crystal & symmetry & system & theory & remark & result \\
\hline
polar orthorhombic (Pca21) Hf0.5Zr0.5O2 with Y on 3.12% of the cation sites and P on 3.12% of the cation sites & - & stress-free, one quasi-random Hf15Zr15YPO64 cell & DFT-HSE06 & not checked against measurements & B$_H$ 195 GPa; shear modulus (Voigt–Reuss–Hill average) 99 GPa \\
a-SiO$_2$ (4.1 OH/nm²) & - & Ge atom (in Cl2Ge; bonded to 2 Cl, and to 2 O of the surface) of the adsorbed product of the step O-H* + O-GeCl3* → (O)2GeCl2* + HCl (earlier: GeCl4 binds at O-H and loses Cl as HCl), coverage 0.69 per nm² & PBEsol ΔSCF on r2SCAN+rVV10 geometries & its lab check passed, but had no case like this; one small patch, and a learned potential made the glass; the surface is metastable, as it has a lower form; a 3p hole stands in for the 3d one; the product may have lower forms & BE(Ge 3d5/2) relative to E$_{vac}$ of the surface prior to adsorption (single-line experimental calibration) 38.40 eV \\
the gas-phase ligand exchange MoOCl4 + Al(N(CH3)2)3 → MoO(N(CH3)2)Cl3 + Al(N(CH3)2)2Cl & - & - & transition-state theory with Eckart tunneling on ωB97M-V//ωB97X-D3(BJ) (ωB97X-V for some structures) & not checked against measurements; in ωB97M-V at 300 °C it's limited by collisions, so only an upper bound; overstated, as the saddle lies below the reactants & log10 of the high-pressure-limit rate constant (cm³ molecule⁻¹ s⁻¹) at 100 °C -9.7; log10 of the high-pressure-limit rate constant (cm³ molecule⁻¹ s⁻¹) at 200 °C -9.6; log10 of the high-pressure-limit rate constant (cm³ molecule⁻¹ s⁻¹) at 300 °C -9.7; log10 of the high-pressure-limit rate constant (cm³ molecule⁻¹ s⁻¹) at 400 °C -10.1 \\
NiSi$_2$ & Fm$\bar{3}$m & random substitution of silicon by copper, 5.8 per 100 lattice sites, or 9% of the Si sites & DFT-PBEsol & - & theoretical density 5.20 g/cm³; ΔV/V$_0$ vs. the defect-free crystal with equal site count (uncertainty ≥ 0.5 percentage points) -1.4 % \\
wurtzite GaN & P63mc & Si on Ga's site next to a vacancy of Ga, charge 0, C1 symmetry, local vibrational mode: the 7th highest of 7, in a phonon gap & DFT-r2SCAN & its lab check passed, but had no case like this; the ground state's spin is unsure & wave number within the harmonic approximation 407 cm⁻¹; ω$_{harm}$ (defect ²⁸Si → ³⁰Si) 402 cm⁻¹ \\
a-InZnO (In:Zn = 5:1) & - & In atom (bonded to 6 O; 3.46 Å from the defect) at an O vacancy with one H 2.3 Å away (charge -1; as H on metal; the missing O was bonded to 1 In and 2 Zn; the metals nearest to the vacant site are Zn at 1.5 Å, Zn at 1.6 Å, In at 1.8 Å, In at 3.0 Å and In at 3.7 Å) & LAK on r2SCAN geometries & such values missed their lab check, which had only other elements; a learned potential made the glass; it may ionize in a larger cell; metals trap two of the electrons, and in HSE06 such forms are almost never as stable as charge +1 & indium-115 quadrupolar coupling C_Q -272 MHz \\
Zn at the (20-21)[1-210] symmetric tilt grain boundary in hcp Ru & - & 1.39 solute atoms per nm² & RPBE & the same calculation in r2SCAN missed its lab check & solute segregation energy from its most stable site in bulk Ru to the most favourable segregation site (negative for exothermic segregation) -0.73 eV \\
Mo$_3$Al & Pm$\bar{3}$n & Sc impurity, rich limits set by the pure elements or spontaneous vacancies, ignoring other compounds & optB86b-vdW on r2SCAN geometries & the same calculation in r2SCAN missed its lab check; this route is in doubt & activation energy for Mo-vacancy-mediated diffusion at equilibrium under Mo-rich conditions, referenced to the most stable site 6.27 eV; Q (V_Mo mechanism, equilibrium, Al-rich, from the most stable site) 5.96 eV \\